WC predicts that Ag3Au3Sn2 [Pm, monoclinic] has a density of states within about 0.2 eV of the Fermi energy of 0.276 states/eV per atom.
PBE predicts that Ta2TiSi6 [C222, orthorhombic] has a density of states within about 0.2 eV of the Fermi energy of 0.245 states/eV per atom.
PBEsol predicts that Hf2ZrWN4 [Cmmm, orthorhombic] has a density of states within about 0.2 eV of the Fermi energy of 0.335 states/eV per atom.
LDA gives HfTi3C3N [R3m, rhombohedral] ((0001) biaxial strain, ε = -1%) a density of states within about 0.2 eV of the Fermi energy of 0.182 states/eV per atom.
SCAN predicts that CoNi3Ge2Si2 [P4mm] (-0.8% uniaxial strain along [001]) has a density of states within about 0.2 eV of the Fermi energy of 0.195 states/eV per atom.
In experiments on unstrained Ni (fcc, Fm-3m), the ordered moment is 0.6 μB (for Ni, 0 K, neutron diffraction). RPBE predicts that Ni (nickel) [Fm-3m, cubic] (-0.8% strain applied along the [001] axis) has a density of states within about 0.2 eV of the Fermi energy of 1.663 states/eV per atom, a Fermi velocity averaged over the Fermi surface of 2.808 10⁵ m/s, a spin polarization near EF of -80.25 % and a maximum local spin moment of 0.646 μB.
PBEsol predicts that B2 AgZn (+0.75% strain applied along the [110] axis) has a density of states within about 0.2 eV of the Fermi energy of 0.242 states/eV per atom and a Fermi velocity averaged over the Fermi surface of 14.19 10⁵ m/s.
LDA gives TaMoS2Te2 [P-6m2] (-0.8% uniaxial strain along [0001]) a density of states within about 0.2 eV of the Fermi energy of 0.647 states/eV per atom, an E(ε) − E(0) of 0.420 meV/atom and a σ_uniaxial (tensile > 0) of -0.495 GPa.
PBE predicts that BaNi2AsSb [I4mm, tetragonal] (uniaxially strained by +4.5% along [001], zero transverse strain) has a density of states within about 0.2 eV of the Fermi energy of 0.726 states/eV per atom, an E(ε) − E(0) of 9.357 meV/atom and a σ_uniaxial (tensile > 0) of 2.941 GPa.
LDA gives Zr4AgCu [C2/m, monoclinic] (+1.5% strain applied along the [010] axis) a density of states within about 0.2 eV of the Fermi energy of 0.675 states/eV per atom.
r2SCAN gives W6Mo [R-3, rhombohedral] a density of states within about 0.2 eV of the Fermi energy of 0.392 states/eV per atom.
TPSS gives Hf3TiN4 [Pm-3m] (+2% biaxial strain in the (111) plane) a density of states within about 0.2 eV of the Fermi energy of 0.380 states/eV per atom.
GFN1-xTB (tight binding) gives a sheet of Nb3SnSe2S6 (+1.5% biaxial strain in its plane) a density of states within about 0.2 eV of the Fermi energy of 0.813 states/eV per atom, an E(ε) − E(0) of 2.591 meV/atom and a mean in-plane 2D stress (positive = tensile) of 0.848 N/m.
PBEsol gives VNbO4 [Cmmm, orthorhombic] (-1.2% strain applied along the [100] axis) a density of states within about 0.2 eV of the Fermi energy of 0.609 states/eV per atom, a spin polarization near EF of 84.18 %, a maximum local spin moment of 1.502 μB, an E(ε) − E(0) of 2.555 meV/atom and a σ_uniaxial (tensile > 0) of -5.473 GPa.
PBEsol gives Re3B [Cmcm, orthorhombic] (-1.5% strain applied along the [100] axis) a density of states within about 0.2 eV of the Fermi energy of 0.526 states/eV per atom, an E(ε) − E(0) of 3.863 meV/atom and a σ_uniaxial (tensile > 0) of -6.976 GPa.
PBE gives body-centered cubic elemental potassium a density of states within about 0.2 eV of the Fermi energy of 0.751 states/eV per atom and a Fermi velocity averaged over the Fermi surface of 8.131 10⁵ m/s.
PW91 gives TaP (tantalum monophosphide) [P-6m2, hexagonal] (using the MoP cell parameters) a density of states within about 0.2 eV of the Fermi energy of 0.152 states/eV per atom and a Fermi velocity averaged over the Fermi surface of 4.668 10⁵ m/s.
PBEsol gives La2AlNiO6 [P4/mmm, tetragonal] ((001) biaxial strain, ε = -1%) a density of states within about 0.2 eV of the Fermi energy of 0.101 states/eV per atom, a spin polarization near EF of 0.73 %, an E(ε) − E(0) of 3.206 meV/atom and a mean in-plane normal stress in the tension-positive convention of -4.513 GPa.
Measurements on unstrained CoFe (Pm-3m) find an ordered moment of 2.9 μB (for Fe). PBE predicts that B2 CoFe [Pm-3m] (-3% uniaxial strain along [110]) has a density of states within about 0.2 eV of the Fermi energy of 0.726 states/eV per atom, a Fermi velocity averaged over the Fermi surface of 3.428 10⁵ m/s, a spin polarization near EF of -62.65 %, a maximum local spin moment of 2.746 μB, an E(ε) − E(0) of 7.724 meV/atom and a σ_uniaxial (tensile > 0) of -6.802 GPa.
PBEsol gives CoNiB [Fmmm, orthorhombic] (at a pressure of 8 GPa) a density of states within about 0.2 eV of the Fermi energy of 0.767 states/eV per atom, a spin polarization near EF of -9.96 % and a maximum local spin moment of 0.499 μB.
LDA gives NiMn [R-3m] (+3% biaxial strain in the (0001) plane) a density of states within about 0.2 eV of the Fermi energy of 1.733 states/eV per atom, a Fermi velocity averaged over the Fermi surface of 2.731 10⁵ m/s, an E(ε) − E(0) of 33.90 meV/atom and a mean in-plane normal stress in the tension-positive convention of 16.91 GPa.
PBEsol gives a two-dimensional structure of Ta3NbS8 (biaxial in-plane strain ε = +2%) a density of states within about 0.2 eV of the Fermi energy of 0.716 states/eV per atom, an E(ε) − E(0) of 11.46 meV/atom and a mean in-plane 2D stress (positive = tensile) of 2.945 N/m.
r2SCAN gives FePtNi [P3m1, trigonal] ((0001) biaxial strain, ε = +1%) a density of states within about 0.2 eV of the Fermi energy of 0.789 states/eV per atom, a Fermi velocity averaged over the Fermi surface of 4.298 10⁵ m/s, a spin polarization near EF of -58.98 % and a maximum local spin moment of 3.075 μB.
optB88-vdW gives OsIrSe4 [P2/m, monoclinic] (at a pressure of 2 GPa) a density of states within about 0.2 eV of the Fermi energy of 0.968 states/eV per atom.